tetragonal Fe₂ErSi₂ (space group I4/mmm), -2% isotropic strain within the (001) plane; WC; calculated VBM–CBM gap 0.00 eV
tetragonal FeAuI₄ (space group I-4); r2SCAN (remark: not the ground state); calculated VBM–CBM gap 0.36 eV
rhombohedral Li₄NaNBr₂ (space group R-3m); r2SCAN; calculated VBM–CBM gap 2.10 eV
Mg3HgTe4 (space group P-43m), +1.5% uniaxial strain along [001]; r2SCAN+D3(BJ); calculated VBM–CBM gap 1.55 eV